gas-phase dissociative electron attachment e⁻ + SiF3(iPr-amd) → SiF3⁻ + iPr-amd, iPr-amd: N,N'-diisopropylacetamidinato | r²SCAN-D4//ωB97X-D3(BJ) (remark: not checked against measurements) | 0 K thermochemical limit for the reaction: 2.31 eV
rhombohedral YOF (R-3m), Se on F's site, in the growth that favours it most, with chemical potentials relative to the elements of 0 eV for Se and -4.08 eV for F | r²SCAN with HSE06 band edges (remark: an unsure finite-size correction; not checked against measurements) | formation energy at the VBM for charge state +5: -5.19 eV | formation energy at the VBM for charge state +4: -3.06 eV | formation energy at the VBM for charge state +3: -1.65 eV
aqueous-phase deprotonation [V(NH3)(H2O)5]³⁺ → [V(NH3)(OH)(H2O)4]²⁺ + H⁺ | r²SCAN-D4/SMD//B3LYP-D4 with no outer waters and a literature proton hydration energy (remark: the same calculation in ωB97M-V/SMD missed its lab check; the method's mean absolute error on like measurements is 4.0 log units) | pKa value at 25 °C: -7.4
interstitial F in the subsurface of Al-terminated Al3Ti(110), 4 F adatoms per cell (5.7 nm⁻²), the most weakly bound one moved to its preferred subsurface site no deeper than 2.15 Å while the rest remain adsorbed | r²SCAN+rVV10 on rescaled rev-vdW-DF2 geometries (remark: the same calculation in rev-vdW-DF2 missed its lab check on pure metals) | energy referenced to fluorine adsorbed on the surface: 1.81 eV
In-Zn-O in the amorphous phase (In:Zn at. ratio 1:1), Zn atom (bonded to 4 O; 2.40 Å from the defect) at interstitial H (charge +1; as a hydroxyl; nearest metals In at 2.4 Å, Zn at 2.4 Å, In at 2.7 Å, Zn at 2.7 Å and In at 2.7 Å) | r²SCAN (remark: not checked against measurements; a learned potential made the glass; without the cell's charged background, about 0.2 eV higher per unit of positive charge; with the core hole its sign may differ) | initial-state Zn 1s binding energy relative to the average for zinc in the defect-free film: 0.29 eV | Zn 1s binding energy shift in the initial-state approximation, relative to the same atom without the defect: 0.27 eV
third TS in the oxidation of the Al-As linkage of Al(OH)2(H2O)-AsH2 (cluster model of AlAs) by H2O2 in water, 3 further explicit waters, etchant at 1 mol/L, multistep oxidation; at this point: As-O forms, Al-As breaks, O-O breaks and H transfer | ωB97M-V/SMD//B3LYP-D4 | Wiberg bond order (WBO) of the aluminum–arsenic bond to the leaving group: 0.58 | IAO partial charge of the central Al: 1.33 e | partial charge on the leaving arsenic from intrinsic atomic orbital analysis: -0.31 e
adsorbate-free Ru (0001) facet, C atom (in CH3; bonded to 3 H, and to 3 Ru of the surface) of reacted SiMe3(NHSiMe3) (split into C5H16NSi2 (on Ru) and CH3 (on Ru)), 0.99 nm⁻² coverage | r²SCAN ΔSCF on r²SCAN+rVV10 geometries (remark: not checked against measurements; other products may be lower) | core-level C 1s binding-energy shift (relative to C bonded to 3 H and Si in gaseous SiMe3(NHSiMe3), after adding the adsorbate-free surface's work function): 0.00 eV
amorphous Ga2O3, O atom (bonded to 3 Ga at 1.81 to 1.98 Å), quenched sample no. 5, free of defects | HSE06 on r²SCAN geometries (remark: such values missed their lab check; a learned potential made the glass) | ¹⁷O C_Q: 5.97 MHz
the reaction Ti(CH3)2Cp2* → Ti(CH3)Cp2* + CH3* on Si-terminated C54-TiSi2(111) precovered with 5.5 I per nm², 1.82 nm² cell | rev-vdW-DF2 (remark: this method missed its lab check on clean surfaces' barriers; the surface itself rearranges; no saddle, and the path may rise further) | barrier along the proposed path, relative to the adsorbed reactant: 0.16 eV
an antiparallel bilayer of GaSe-type InS in AbbA BaaB stacking, sites lettered from the bottom, anions in capitals | r²SCAN+rVV10 | interlayer separation measured between the facing planes of atoms: 3.043 Å | interlayer shear mode frequency in the rigid-layer approximation: 14.8 cm⁻¹ | rigid-layer LBM frequency: 27.6 cm⁻¹
one S atom on free-standing graphene with a six-carbon vacancy (one hexagon) functionalized with 6 F atoms, one per rim carbon | RPBE-D3(0) on r²SCAN+rVV10 geometries (remark: r2SCAN+rVV10 missed the one such barrier measured; partly strain, at r2SCAN+rVV10's lattice constant) | energy at the translocation transition state referenced to the gas-phase atom: 0.57 eV | transition-state energy for passing through, relative to an adatom on the pristine sheet: 1.18 eV
amorphous multicomponent oxide with In, Ga and Zn cations in a mole ratio of 10:1:1, In atom (bonded to 5 O; 3.78 Å from the defect) at an O vacancy (charge 0; the missing O was bonded to 4 In; nearest metals In at 1.5 Å, In at 1.9 Å, In at 2.4 Å, In at 2.6 Å and In at 3.7 Å) | HSE06 on r²SCAN geometries (remark: such values missed their lab check, which had only other elements; a learned potential made the glass; includes a lasting rearrangement of the glass) | C_Q(¹¹⁵In): 162 MHz
H3PO4 + Zr(OH)(OSiH3)3 = Zr(OH)(OSiH3)2(OP(O)(OH)2) + SiH3(OH) (aqueous, forward reaction), purely implicit solvation in pure water, undissociated molecules at 1 M | LC-ωPBE-D3(BJ)/SMD//B3LYP-D4 (remark: checked against only a few measurements) | free energy of reaction ΔGr (T = 25 °C): -5.7 kJ/mol
bilayer of ZrSSe (Se-Zr-S from the bottom) on GaSe sliding from AbbA BaC to AbbA CbA stacking, bottom-up stacking notation, uppercase anions, strained into a commensurate 1×1 cell | r²SCAN+rVV10 (remark: not checked against measurements) | a: 3.742 Å | biaxial lattice strain on GaSe: -0.22 % | biaxial strain of the ZrSSe (Se-Zr-S from the bottom) layer: 0.25 % | magnitude of the electrostatic potential drop across a lone ZrSSe layer on this lattice: 0.076 V | change in the electrostatic potential jump, upper minus lower vacuum: -58.8 mV | switchable P_2D (half the absolute change in vertical dipole per area): 0.260 pC/m
antimony at the Σ11 (332)[1-10] symmetric tilt boundary of body-centered cubic Mo, solute coverage of one atom per 0.93 nm² | r²SCAN (remark: not checked against measurements) | segregation energy to the free surface, referenced to a substitutional solute in bulk Mo, without solute migration to another surface site after cleavage (negative favours segregation): -2.49 eV
near-interface N_O in an a-Al2O3/a-InGa3Zn2O8 stack, distance to interface 1 = 0.7 Å, in a-Al2O3, Al coordination number 3 | r²SCAN (remark: one site in one model; the glass itself may hold the carrier; includes a wider rearrangement of the stack; not converged with the cell's size; the same calculation in HSE06 missed its lab check) | (+1/0) charge transition level above the VBM of amorphous InGa3Zn2O8: 0.94 eV
HCOOH* dissociation to CHOH* and O* on the Rh(211) surface at a Cp precoverage of 1.7 nm⁻², slab cell with a surface area of 1.78 nm² | optB88-vdW//rev-vdW-DF2 (remark: the same calculation in rev-vdW-DF2 missed its lab check on clean surfaces' barriers; the barrier may be too high, as the path starts above the reactants' lowest state; the search may have missed a lower arrangement of the layer; any barrier to entering the layer is left out) | apparent activation barrier, referenced to the gas-phase reactant: 0.13 eV
Sc-doped polar orthorhombic HfO2 (Pca2₁) with Sc on 12.5% of cation sites and charge-compensating vacancies on 3.12% of O sites, (001) film, 0% biaxial strain, Hf28Sc4O62 SQS cell, homogeneous polarization switching via the tetragonal phase | PBEsol (remark: not checked against measurements; the tetragonal structure is distorted) | switching barrier Eb: 56.8 meV per formula unit | energy of the switched state relative to the initial state, with the dopant sites unchanged: 23.6 meV per formula unit | Psp (half the switching charge along c): 43.6 μC/cm2
amorphous multicomponent oxide with In, Ga and Zn cations in a mole ratio of 1:2:1, O atom (bonded to 2 In and 1 Ga at 1.82 to 2.09 Å), quenched sample no. 8, free of defects | HSE06 on r²SCAN geometries (remark: such values missed their lab check; a learned potential made the glass) | ¹⁷O C_Q: 5.41 MHz
rearranged form of bare monoclinic HfO2(001), then modified (O replaced by 2 Br: 2.8 per nm²), recoil ejection of HfBr2 from the surface, kick along the outward normal to the group HfBr2 as a whole with ligands that it shared with its neighbours, which has 3 Hf-O and 2 Br-Hf bonds to the surface and whose Hf lies 2.47 Å below the highest atom, 1.06 nm² cell at 0 K, one trajectory after a recoil of 11.77 eV, the departing fragment being the kicked atoms with any ligands that hung on them, less any that have broken away | r²SCAN molecular dynamics (remark: may be off, as the trajectory didn't conserve energy well) | rise of the departing fragment at 284.03 fs: 3.50 Å | rise of the departing fragment at 380.03 fs: 4.02 Å
gaseous VH(OEt)3, name: triethoxohydridovanadium | binary-encounter-Bethe (BEB) theory on Hartree-Fock orbitals with an ωB97M-V threshold (remark: not checked against measurements) | maximum total electron-impact ionization cross section: 23.4 Å² | E(σ_max) for electron-impact ionization: 84 eV
amorphous multicomponent oxide with In, Ga and Zn cations in a mole ratio of 1:3:6, Zn atom (with a share of the trapped electrons; neighbours O at 1.93, 2.04 and 2.06 Å; nearest metal Ga at 2.53 Å; 1.64 Å from the defect) at an O vacancy (charge 0; the missing O was bonded to 1 Ga and 3 Zn; nearest metals Ga at 1.6 Å, Zn at 1.6 Å, Zn at 2.1 Å, Zn at 2.4 Å and Ga at 3.4 Å) | r²SCAN (remark: a learned potential made the glass) | s-electron gain inside the atomic sphere vs. the same atom with no defect: 0.06
bare β-Si3N4(0001), reaction SiH3* → SiH2* + H* (further dissociation; following SiH3(NiPr2) → SiH3* + NiPr2*; the grafted Si is bonded to one N of the surface), A_cell = 1.50 nm² | transition-state theory on rev-vdW-DF2//r²SCAN+rVV10 (remark: not checked against measurements) | lg(k/s⁻¹) for passage through the transition state at 100 °C: 7.3 | lg(k/s⁻¹) for passage through the transition state at 200 °C: 8.3 | lg(k/s⁻¹) for passage through the transition state at 300 °C: 8.9 | lg(k/s⁻¹) for passage through the transition state at 400 °C: 9.4
amorphous In-Ga oxide (In:Ga = 3:1), O atom (bonded to 2 In and 2 Ga; 2.84 Å from the defect) at interstitial H (charge -1; as H on metal; nearest metals Ga at 1.6 Å, Ga at 2.9 Å, In at 2.9 Å, In at 3.0 Å and Ga at 3.2 Å) | HSE06 on r²SCAN geometries (remark: such values missed their lab check; a learned potential made the glass; usually not the lowest form at this charge) | ¹⁷O C_Q: -2.98 MHz